DFT results

At the rMS-RPBEl level, Pb3In3Ir4 (P2/m) shows a density of states within about 0.2 eV of the Fermi energy of 0.408 states/eV per atom.